Within PBE+D3(BJ), CaIMgP (R3m) is found to have a mean electron effective mass of 0.48 electron masses.